Relaxed structures from a DFT study of interstitial O near the interface of amorphous HfO2 on amorphous Al2O3

They can include metastable forms and reference structures, such as a clean host or a free molecule. Learned potentials proposed many of the starting structures, and made any amorphous part.

A periodic cell (Al52Hf40O159), relaxed in r2SCAN:
251
Lattice="11 0 0 0 11 0 0 0 23.3476" pbc="T T T"
Al 3.319 7.17 0.026
O 0.759 4.522 0.15
Hf 0.059 6.563 0.257
Hf 1.208 9.517 0.339
Hf 4.697 2.287 0.434
O 2.43 0.182 0.523
O 9.672 3.089 0.513
O 3.764 5.459 0.533
O 7.128 7.268 0.624
Hf 8.175 1.846 0.806
Hf 4.533 9.994 0.981
Hf 8.081 8.951 1.101
O 1.754 7.625 1.175
O 10.059 8.227 1.16
O 4.441 7.829 1.328
O 8.609 10.985 1.463
O 7.491 4.98 1.594
O 0.991 1.939 1.677
Hf 5.377 5.809 1.835
O 6.327 9.828 1.818
O 5.072 3.745 1.941
O 4.419 1.133 2.001
O 10.198 5.639 2.017
Hf 0.082 3.771 2.15
O 0.87 9.897 2.34
O 7.07 1.761 2.602
O 3.428 9.925 2.644
Hf 2.347 0.718 2.75
O 1.661 4.409 3.028
Hf 2.921 7.979 3.068
Hf 10.684 8.354 3.149
O 8.464 9.046 3.175
Hf 8.454 5.264 3.345
O 3.929 6.261 3.31
Hf 7.396 10.9 3.385
O 9.559 3.478 3.537
O 6.605 6.457 3.49
Hf 5.299 2.61 3.643
O 1.194 7.191 3.694
O 3.492 1.806 4.126
O 9.448 6.968 4.169
O 7.095 3.951 4.334
O 1.273 0.845 4.447
O 8.995 0.554 4.475
O 4.524 4.2 4.582
Hf 2.627 5.134 4.595
Hf 7.49 7.929 4.728
O 6.375 9.738 4.729
Hf 8.41 2.499 5.048
O 3.24 8.496 4.953
O 10.796 9.15 4.988
O 6.48 1.518 5.109
Hf 10.784 0.097 5.492
O 1.923 3.489 5.554
Hf 5.748 5.537 5.572
O 7.788 6.023 5.699
O 5.8 7.566 5.873
O 1.346 6.03 6.025
Hf 4.662 9.248 6.021
O 4.189 0.223 6.053
Hf 2.65 1.603 6.092
O 10.072 5.073 6.11
Hf 10.562 7.169 6.082
O 10.306 2.079 6.181
O 8.6 8.592 6.22
O 3.837 5.853 6.387
O 1.437 10.987 6.831
O 4.363 2.771 6.941
O 8.121 3.164 6.901
Hf 0.643 4.097 6.989
Hf 5.674 1.198 7.136
O 0.948 8.175 7.323
O 7.761 0.801 7.445
O 6.306 4.985 7.447
O 9.925 10.598 7.414
Hf 8.442 5.106 7.461
Hf 2.611 6.904 7.625
Hf 7.942 9.817 7.577
O 5.9 10.098 7.681
O 1.586 2.393 7.812
O 3.708 8.678 7.831
O 9.614 6.917 7.851
Hf 9.437 1.791 8.081
O 10.077 3.805 8.418
O 1.534 5.29 8.364
Hf 0.663 9.901 8.354
O 3.847 0.749 8.637
Hf 4.92 4.007 8.553
O 6.008 2.29 8.861
O 4.146 5.918 9.132
O 10.996 0.804 9.367
O 8.399 9.245 9.379
Hf 4.272 9.903 9.413
O 8.366 5.488 9.514
Hf 2.223 1.631 9.585
O 3.217 3.46 9.556
O 2.122 10.314 9.763
Hf 9.419 7.327 9.868
O 0.019 8.642 9.926
O 8.846 2.182 9.978
O 2.284 7.25 9.951
O 5.781 8.415 9.995
Hf 2.246 5.168 10.229
O 5.834 10.922 10.417
Hf 9.553 4.069 10.518
O 0.79 3.839 10.575
O 5.74 3.967 10.644
Hf 5.617 1.889 10.828
Hf 4.531 7.102 10.802
O 10.469 6.057 11.046
Hf 7.243 9.606 11.068
O 3.726 1.537 11.233
O 3.639 8.93 11.239
Hf 10.194 0.851 11.281
Hf 1.521 8.882 11.363
O 8.364 7.88 11.498
O 1.283 1.48 11.57
O 3.881 5.11 11.68
O 8.236 0.279 11.752
O 8.207 4.45 12.039
Al 6.462 4.768 12.018
O 6.133 6.524 12.008
O 10.146 2.712 12.091
O 2.926 6.137 12.15
O 10.985 10.126 12.096
Al 0.848 3.205 12.235
Al 2.738 1.25 12.713
O 6.457 2.105 12.665
Al 10.705 6.281 12.797
O 1.063 7.488 12.913
Al 7.456 7.34 12.976
O 6.819 9.111 13.003
O 0.575 4.775 13.159
O 2.117 10.505 13.218
Al 8.112 1.355 13.302
O 2.206 2.926 13.381
O 4.238 0.686 13.648
O 9.02 6.351 13.576
O 9.813 0.751 13.669
O 6.514 4.617 13.827
Al 2.635 6.732 13.838
Al 0.326 10.689 13.875
Al 8.31 4.56 13.955
O 3.468 8.275 14.103
Al 5.617 1.596 14.176
O 8.611 2.832 14.279
Al 3.556 10.087 14.282
O 7.01 0.514 14.51
O 4.293 5.935 14.504
Al 1.474 4.09 14.703
O 6.712 7.306 14.743
Al 6.821 9.753 14.661
O 0.834 1.216 14.914
Al 10.19 2.126 14.922
Al 5.329 4.661 15.116
Al 4.878 7.593 15.055
O 1.858 5.848 15.167
O 10.807 9.644 15.211
O 5.175 9.546 15.306
O 5.192 2.846 15.372
O 10.805 3.798 15.398
O 8.204 9.185 15.607
O 8.377 5.208 15.79
O 3.05 10.847 15.798
Al 8.18 7.297 15.875
O 2.385 3.227 16.014
Al 2.165 1.371 16.057
O 9.955 7.078 16.203
O 9.6 1.214 16.315
Al 9.297 10.418 16.35
Al 10.198 5.178 16.452
Al 0.026 8.458 16.503
O 4.322 7.396 16.718
O 5.807 4.907 16.877
Al 2.18 6.249 16.894
Al 4.341 10.329 17.008
Al 5.469 2.441 17.145
O 1.593 7.932 17.169
O 5.261 0.772 17.312
Al 7.599 4.669 17.331
O 7.213 2.862 17.363
O 0.648 5.516 17.414
O 7.357 7.182 17.491
Al 8.474 1.659 17.563
O 10.322 9.7 17.634
O 7.99 10.975 17.609
O 2.449 1.569 17.768
Al 2.506 3.402 17.812
Al 5.623 7.659 17.84
O 9.521 4.366 17.933
O 3.153 5.208 17.948
O 5.527 9.378 18.056
O 2.953 10.085 18.207
O 4.378 3.196 18.42
Al 4.88 5.014 18.463
Al 2.109 8.676 18.694
Al 6.89 10.248 18.729
O 1.13 3.56 18.975
O 9.112 2.048 19.131
Al 0.103 5.067 19.081
O 7.581 5.136 19.077
O 5.321 6.609 19.194
Al 10.68 10.383 19.235
Al 2.68 0.519 19.259
Al 8.008 6.967 19.277
O 9.734 6.849 19.512
O 7.669 8.855 19.522
O 0.848 0.632 19.569
Al 8.781 3.836 19.581
O 0.662 8.992 19.675
O 1.108 6.258 19.995
O 3.049 7.931 19.952
O 6.705 0.435 20.101
Al 0.989 2.307 20.207
O 2.743 2.005 20.294
O 5.344 4.454 20.283
Al 3.97 3.226 20.394
O 9.44 10.782 20.396
Al 8.261 1.286 20.538
Al 10.999 7.564 20.47
O 3.778 10.656 20.546
O 10.219 4.236 20.555
Al 2.687 6.321 20.791
O 7.811 3.042 20.856
Al 5.727 6.105 20.995
O 7.279 6.981 21.018
O 2.977 4.544 21.131
Al 3.983 8.899 21.145
Al 7.259 8.719 21.233
Al 5.285 0.319 21.257
O 5.061 2.253 21.423
O 5.67 9.379 21.533
Al 6.374 3.505 21.654
O 4.326 6.98 21.723
O 0.476 2.433 21.914
Al 9.549 10.639 22.145
O 0.07 8.104 22.176
O 8.488 1.027 22.31
Al 10.373 3.887 22.359
O 6.39 5.112 22.431
O 1.947 6.366 22.442
O 8.397 9.319 22.448
O 9.452 5.56 22.729
O 3.13 8.979 22.785
Al 2.511 4.577 22.909
O 0.091 10.97 22.882
O 5.192 0.396 23.035
O 2.83 2.813 23.236
Al 1.352 1.567 23.282
O 6.626 2.732 23.298
Al 7.787 5.743 23.337

A periodic cell (Al52Hf40O159, charge +1, net moment 1 μB), relaxed in r2SCAN:
251
Lattice="11 0 0 0 11 0 0 0 23.3476" pbc="T T T"
Al 7.786 5.743 0.002
Al 3.313 7.178 0.022
O 0.759 4.53 0.154
Hf 0.051 6.567 0.254
Hf 1.19 9.515 0.34
Hf 4.692 2.301 0.438
O 2.418 0.18 0.539
O 9.674 3.092 0.512
O 3.763 5.465 0.524
O 7.119 7.261 0.646
Hf 8.169 1.859 0.814
Hf 4.513 10.006 0.986
Hf 8.064 8.954 1.08
O 1.745 7.621 1.172
O 10.046 8.236 1.152
O 4.423 7.837 1.334
O 8.596 10.992 1.469
O 7.476 4.965 1.59
O 0.989 1.947 1.682
Hf 5.356 5.829 1.85
O 6.316 9.837 1.802
O 4.409 1.146 2.008
O 5.057 3.761 1.955
O 10.181 5.643 2.017
Hf 0.075 3.776 2.148
O 0.864 9.877 2.351
O 7.062 1.77 2.618
O 3.426 9.932 2.669
Hf 2.341 0.724 2.752
O 1.647 4.416 3.043
Hf 2.881 7.99 3.072
Hf 10.648 8.356 3.147
O 8.441 9.035 3.168
Hf 8.435 5.256 3.325
O 3.898 6.274 3.316
Hf 7.379 10.893 3.371
O 9.545 3.471 3.527
O 6.599 6.446 3.502
Hf 5.284 2.626 3.646
O 1.152 7.191 3.698
O 3.465 1.841 4.12
O 9.41 6.957 4.183
O 7.089 3.961 4.35
O 8.97 0.554 4.482
O 1.262 0.834 4.454
O 4.512 4.219 4.604
Hf 2.612 5.137 4.6
Hf 7.457 7.922 4.729
O 6.347 9.727 4.713
Hf 8.393 2.503 5.038
O 3.184 8.472 4.978
O 10.755 9.148 4.993
O 6.457 1.534 5.126
Hf 10.759 0.094 5.486
O 1.901 3.49 5.56
Hf 5.723 5.531 5.636
O 7.747 6.04 5.772
O 5.749 7.558 5.855
O 4.186 0.23 5.992
O 1.316 6.026 6.038
Hf 4.629 9.248 6.001
Hf 2.634 1.597 6.076
O 10.04 5.051 6.11
Hf 10.518 7.152 6.069
O 10.292 2.074 6.19
O 8.568 8.585 6.237
O 3.814 5.829 6.473
O 1.413 10.994 6.839
O 8.097 3.146 6.909
O 4.338 2.787 6.964
Hf 0.623 4.099 6.989
Hf 5.648 1.195 7.12
O 0.91 8.178 7.31
O 9.897 10.61 7.426
O 7.719 0.787 7.474
O 6.272 4.972 7.525
Hf 8.416 5.086 7.48
Hf 2.549 6.925 7.632
Hf 7.916 9.8 7.597
O 5.87 10.077 7.648
O 1.602 2.409 7.812
O 3.702 8.661 7.847
O 9.608 6.882 7.862
Hf 9.4 1.777 8.068
Hf 0.641 9.898 8.345
O 10.063 3.775 8.424
O 1.519 5.286 8.389
O 3.821 0.72 8.513
Hf 4.864 3.982 8.586
O 5.993 2.316 8.873
O 4.126 5.841 9.305
O 0.005 0.808 9.382
O 8.425 9.185 9.377
Hf 4.302 9.918 9.388
Hf 2.228 1.591 9.523
O 8.372 5.448 9.547
O 3.189 3.435 9.717
O 2.12 10.302 9.738
O 2.227 7.262 9.925
Hf 9.445 7.281 9.869
O 0.001 8.634 9.922
O 8.814 2.142 9.992
O 5.817 8.412 10.01
Hf 2.202 5.186 10.268
O 5.98 10.907 10.271
Hf 9.557 4.015 10.507
O 0.769 3.773 10.561
Hf 5.729 1.832 10.819
O 5.633 3.913 10.784
Hf 4.559 7.096 10.846
O 10.531 5.98 11.033
O 3.845 1.231 11.06
Hf 7.268 9.546 11.055
O 3.652 8.923 11.199
Hf 10.186 0.787 11.273
Hf 1.539 8.809 11.316
O 8.394 7.818 11.509
O 1.371 1.418 11.606
O 8.262 0.233 11.777
O 3.228 5.916 12.004
O 6.146 6.442 12.029
O 10.178 2.628 12.111
O 8.245 4.381 12.058
Al 6.51 4.691 12.063
O 0.011 10.101 12.094
Al 0.866 3.107 12.181
Al 2.894 0.895 12.501
O 6.497 2.045 12.698
Al 10.776 6.186 12.779
O 1.133 7.374 12.812
O 2.593 2.824 12.955
Al 7.486 7.287 12.974
O 6.832 9.061 12.993
O 0.729 4.643 13.162
O 2.172 10.354 13.194
Al 8.14 1.296 13.34
O 4.319 0.546 13.57
O 9.108 6.259 13.569
Al 2.78 6.605 13.619
O 9.824 0.691 13.73
O 3.133 3.715 13.8
Al 0.361 10.666 13.838
O 6.565 4.545 13.869
Al 8.36 4.525 14
O 3.592 8.176 13.978
Al 5.645 1.508 14.182
O 8.642 2.79 14.301
Al 3.623 9.971 14.281
O 7.035 0.445 14.538
O 4.366 5.851 14.522
O 0.958 1.343 14.7
O 6.762 7.295 14.742
Al 6.844 9.679 14.662
Al 10.233 2.14 14.896
Al 1.413 4.332 14.869
Al 4.907 7.505 15.039
Al 5.352 4.547 15.131
O 1.919 6.013 15.116
O 10.899 9.684 15.233
O 5.188 9.481 15.323
O 5.225 2.719 15.428
O 10.759 3.881 15.39
O 8.253 9.181 15.611
O 3.109 10.867 15.747
O 8.396 5.226 15.825
Al 8.192 7.316 15.915
Al 2.191 1.379 15.996
O 2.33 3.25 15.976
O 9.964 7.111 16.233
O 9.757 1.24 16.348
Al 9.335 10.443 16.348
Al 10.203 5.253 16.493
Al 0.06 8.479 16.523
O 4.249 7.338 16.695
O 5.824 4.87 16.874
Al 2.335 6.352 16.863
Al 4.333 10.327 17.026
Al 5.545 2.373 17.203
O 1.615 7.972 17.201
Al 7.599 4.681 17.341
O 0.751 5.532 17.334
O 5.359 0.694 17.446
O 7.281 2.861 17.363
O 7.313 7.187 17.483
O 8.027 0.03 17.57
Al 8.582 1.695 17.568
O 10.336 9.711 17.64
O 2.5 1.582 17.7
Al 2.546 3.413 17.799
Al 5.571 7.63 17.831
O 3.198 5.178 17.908
O 9.606 4.427 17.977
O 5.485 9.337 18.034
O 2.932 10.117 18.187
O 4.42 3.163 18.415
Al 4.907 4.975 18.471
Al 6.815 10.344 18.638
Al 2.098 8.715 18.725
O 1.164 3.559 18.936
Al 0.177 5.066 19.027
O 7.604 5.16 19.07
Al 2.679 0.548 19.243
O 9.159 2.092 19.152
O 5.288 6.586 19.18
Al 10.678 10.408 19.241
Al 7.995 7.034 19.261
O 0.849 0.672 19.519
O 9.713 6.942 19.505
O 7.626 8.938 19.46
Al 8.825 3.888 19.606
O 0.669 9.036 19.712
O 3.062 7.958 19.949
O 1.119 6.295 19.952
O 6.701 0.48 20.084
Al 0.978 2.333 20.199
O 2.74 2.031 20.266
O 5.354 4.453 20.28
Al 3.974 3.236 20.412
O 9.447 10.817 20.402
Al 8.267 1.313 20.536
Al 10.994 7.587 20.469
O 3.772 10.683 20.53
O 10.286 4.264 20.555
Al 2.691 6.343 20.784
O 7.844 3.079 20.869
Al 5.728 6.124 20.987
O 7.248 7.046 20.972
O 2.975 4.561 21.119
Al 3.981 8.927 21.149
Al 7.249 8.789 21.174
Al 5.284 0.339 21.255
O 5.066 2.269 21.432
O 5.661 9.421 21.53
Al 6.388 3.519 21.655
O 4.324 6.995 21.719
O 0.477 2.432 21.912
O 0.072 8.11 22.181
Al 9.536 10.66 22.15
O 8.467 1.042 22.315
Al 10.38 3.894 22.36
O 6.412 5.137 22.403
O 1.94 6.372 22.429
O 8.383 9.334 22.43
O 9.445 5.562 22.726
O 3.12 8.991 22.785
Al 2.508 4.586 22.901
O 0.08 10.979 22.893
O 5.166 0.412 23.037
O 2.826 2.818 23.225
Al 1.344 1.567 23.286
O 6.62 2.754 23.307

A periodic cell (Al52Hf40O159, charge +1, net moment 1 μB), relaxed in r2SCAN:
251
Lattice="11 0 0 0 11 0 0 0 23.3476" pbc="T T T"
Al 3.319 7.161 0.013
O 0.765 4.518 0.15
Hf 0.061 6.553 0.241
Hf 1.202 9.495 0.332
Hf 4.707 2.311 0.443
O 2.431 0.164 0.545
O 9.68 3.088 0.511
O 3.768 5.455 0.528
O 7.111 7.244 0.649
Hf 8.181 1.849 0.813
Hf 4.509 9.995 0.964
O 10.05 8.229 1.145
Hf 8.061 8.935 1.07
O 1.752 7.601 1.168
O 4.42 7.833 1.33
O 8.593 10.981 1.484
O 7.489 4.965 1.585
O 0.99 1.933 1.676
Hf 5.366 5.833 1.842
O 6.313 9.825 1.785
O 4.404 1.175 2.023
O 5.075 3.772 1.964
O 10.197 5.649 2.022
Hf 0.067 3.764 2.139
O 0.897 9.838 2.358
O 7.068 1.77 2.645
O 3.456 9.941 2.671
Hf 2.344 0.721 2.753
O 1.653 4.394 3.025
Hf 2.887 8.006 3.064
Hf 10.66 8.313 3.133
O 8.428 9.019 3.161
Hf 8.431 5.258 3.318
O 3.904 6.292 3.33
Hf 7.376 10.879 3.34
O 9.532 3.472 3.523
O 6.593 6.454 3.496
Hf 5.268 2.633 3.66
O 1.178 7.16 3.692
O 3.453 1.835 4.142
O 9.397 6.957 4.189
O 7.073 3.984 4.345
O 1.231 0.863 4.438
O 8.927 0.557 4.501
O 4.479 4.225 4.614
Hf 2.572 5.166 4.574
Hf 7.429 7.934 4.725
O 6.324 9.755 4.708
Hf 8.351 2.516 5.043
O 3.166 8.514 4.979
O 10.742 9.157 4.957
O 6.407 1.593 5.194
Hf 10.726 0.105 5.455
O 1.859 3.53 5.566
Hf 5.686 5.555 5.632
O 7.707 6.065 5.786
O 5.706 7.585 5.84
O 1.279 6.06 6.028
Hf 4.611 9.298 5.995
O 4.146 0.281 6.093
Hf 2.589 1.646 6.077
O 10.005 5.079 6.127
Hf 10.461 7.186 6.077
O 10.252 2.09 6.189
O 8.545 8.616 6.222
O 3.775 5.844 6.473
O 1.396 0.03 6.82
O 8.05 3.17 6.913
O 4.288 2.842 7.027
Hf 0.589 4.139 7.007
Hf 5.615 1.264 7.196
O 0.849 8.228 7.287
O 9.876 10.628 7.39
Hf 8.368 5.103 7.489
O 7.686 0.82 7.569
O 6.213 5.043 7.553
Hf 2.504 6.964 7.57
Hf 7.9 9.832 7.597
O 5.849 10.106 7.686
O 1.567 2.442 7.832
O 3.651 8.698 7.825
O 9.539 6.918 7.857
Hf 9.397 1.799 8.077
Hf 0.637 9.966 8.321
O 10.016 3.811 8.423
O 1.432 5.382 8.403
Hf 4.793 4.068 8.618
O 3.852 0.79 8.672
O 5.944 2.419 8.935
O 3.934 6.036 9.32
O 10.954 0.809 9.363
O 8.426 9.243 9.383
Hf 4.289 9.917 9.383
Hf 2.185 1.692 9.606
O 8.326 5.484 9.558
O 3.109 3.595 9.714
O 2.097 10.361 9.748
Hf 9.383 7.295 9.85
O 1.894 7.442 9.86
O 10.998 8.635 9.923
O 8.834 2.173 10.017
O 5.837 8.446 10.02
Hf 2.027 5.265 10.312
O 5.854 10.948 10.428
O 0.738 3.721 10.504
Hf 9.522 4.038 10.526
O 5.539 4.028 10.823
Hf 5.592 1.907 10.876
Hf 4.657 7.09 10.9
O 10.544 6.008 10.963
O 3.616 8.854 11.124
Hf 7.271 9.624 11.075
O 3.705 1.525 11.216
Hf 10.172 0.895 11.299
Hf 1.496 9.011 11.356
O 8.375 7.841 11.495
O 1.269 1.432 11.565
O 8.246 0.285 11.798
O 3.093 6.193 11.928
O 10.169 2.756 12.148
O 8.198 4.396 12.073
O 6.145 6.43 12.117
O 10.949 10.151 12.082
Al 0.884 3.182 12.212
Al 6.457 4.657 12.159
Al 2.742 1.189 12.695
O 6.465 2.094 12.716
Al 10.706 6.263 12.73
O 0.95 7.568 12.818
O 0.851 4.883 12.958
Al 7.504 7.298 12.982
O 6.841 9.062 12.977
O 2.133 10.414 13.182
O 2.226 2.833 13.333
Al 8.145 1.333 13.367
O 9.07 6.29 13.545
Al 2.438 6.774 13.515
O 4.267 0.589 13.57
O 9.863 0.761 13.673
O 6.567 4.532 13.947
Al 0.336 10.671 13.882
Al 8.358 4.512 14.018
O 3.851 4.607 14.014
O 3.528 8.156 13.961
Al 5.639 1.455 14.185
O 8.655 2.792 14.345
Al 3.603 10.009 14.251
O 7.049 0.417 14.508
Al 1.799 4.16 14.596
O 6.756 7.303 14.733
Al 6.87 9.652 14.654
O 0.918 1.159 14.89
Al 10.302 2.144 14.909
O 4.374 5.772 14.851
O 1.92 5.984 15.046
Al 4.903 7.581 15.006
O 10.954 3.859 15.206
Al 5.349 4.341 15.195
O 5.19 9.47 15.235
O 10.842 9.614 15.202
O 5.29 2.561 15.519
O 8.255 9.149 15.624
O 8.462 5.179 15.797
O 3.166 10.848 15.773
Al 8.231 7.265 15.896
Al 2.231 1.359 16.04
O 2.455 3.197 15.99
O 10.01 7.053 16.19
O 9.731 1.213 16.323
Al 10.33 5.161 16.388
Al 9.348 10.405 16.362
Al 0.076 8.432 16.503
O 4.302 7.331 16.654
Al 2.351 6.287 16.795
O 5.884 4.768 16.906
Al 4.33 10.302 17.068
O 1.647 7.928 17.163
Al 5.597 2.303 17.296
Al 7.679 4.639 17.338
O 0.797 5.49 17.328
O 7.325 2.811 17.436
O 7.36 7.125 17.464
O 5.415 0.619 17.587
Al 8.627 1.653 17.592
O 10.376 9.675 17.633
O 8.061 10.992 17.6
O 2.552 1.544 17.747
Al 2.581 3.389 17.778
Al 5.623 7.576 17.796
O 9.653 4.362 17.913
O 3.248 5.156 17.879
O 5.504 9.277 17.981
O 2.938 10.077 18.209
O 4.441 3.122 18.461
Al 4.947 4.934 18.47
Al 6.777 10.349 18.617
Al 2.116 8.655 18.704
O 1.211 3.53 18.94
Al 0.216 5.031 18.997
O 7.673 5.131 19.07
O 9.225 2.047 19.174
O 5.337 6.555 19.164
Al 10.703 10.37 19.239
Al 2.694 0.514 19.271
Al 8.011 7.008 19.257
O 7.585 8.911 19.445
O 0.863 0.64 19.534
O 9.725 6.952 19.502
Al 8.866 3.846 19.59
O 0.703 9.002 19.706
O 1.134 6.27 19.941
O 3.091 7.921 19.938
O 6.728 0.448 20.114
Al 0.996 2.305 20.199
O 2.75 1.987 20.322
O 5.383 4.434 20.282
Al 3.987 3.204 20.407
O 9.466 10.765 20.405
Al 8.298 1.277 20.542
O 10.315 4.252 20.538
Al 0.014 7.564 20.461
O 3.809 10.651 20.532
Al 2.708 6.316 20.771
O 7.874 3.049 20.863
Al 5.748 6.105 20.982
O 7.271 7.025 20.985
O 3 4.54 21.119
Al 4.002 8.897 21.142
Al 7.254 8.774 21.162
Al 5.306 0.324 21.27
O 5.088 2.254 21.437
Al 6.413 3.5 21.641
O 5.672 9.398 21.577
O 4.343 6.976 21.719
O 0.482 2.416 21.913
Al 9.557 10.625 22.148
O 0.086 8.098 22.177
O 8.502 1.018 22.325
Al 10.391 3.879 22.345
O 6.421 5.114 22.405
O 1.951 6.355 22.418
O 8.39 9.312 22.43
O 9.455 5.548 22.72
O 3.121 8.973 22.775
Al 2.517 4.571 22.895
O 0.093 10.961 22.9
O 5.176 0.417 23.053
O 2.835 2.808 23.234
Al 1.359 1.555 23.281
O 6.642 2.743 23.308
Al 7.792 5.734 23.334
